First-principles data

crystal & space group & system & method & remark & result \\
\hline
Ga$_{2}$SiZr & P4/mmm & - & HSE06 hybrid DFT & doubtful & mean Fermi velocity 7.192 10⁵ m/s \\
Cu$_{3}$In & P-6m2 & - & DFT (PBEsol) & - & mean Fermi velocity 8.501 10⁵ m/s; Drude plasma energy (mean over directions) 7.101 eV; Drude plasma energy (in the basal plane) 6.651 eV; Drude plasma energy (along c) 7.927 eV; resistivity times mean free path, ρλ (mean over directions) 10.08 10⁻¹⁶ Ω m²; resistivity times mean free path, ρλ (in the basal plane) 10.86 10⁻¹⁶ Ω m² \\
ZrAuCuAl & F-43m & on the lattice of ZrNiCuAl & DFT-LDA & doubtful & mean Fermi velocity 6.505 10⁵ m/s \\
ZrCdIn2 & P4/mmm & - & WC & doubtful & mean Fermi velocity 6.649 10⁵ m/s \\
B2 MnPd & Pm-3m & - & TM & not the ground state; doubtful & mean Fermi velocity 5.099 10⁵ m/s \\
AgMg$_{2}$Pt & P4/mmm & - & DFT (PBEsol) & - & mean Fermi velocity 8.723 10⁵ m/s; shear modulus (Hill average) 30.61 GPa; Young's modulus (Hill average) 83.41 GPa; elastic constant C11 179.4 GPa; elastic constant C12 31.58 GPa; elastic constant C13 94.69 GPa \\
HfIn$_{2}$Zn & P4/mmm & - & r2SCAN+rVV10 & doubtful & mean Fermi velocity 8.027 10⁵ m/s \\
PtRh & P4/mmm & - & DFT (PBEsol) & doubtful & mean Fermi velocity 3.973 10⁵ m/s \\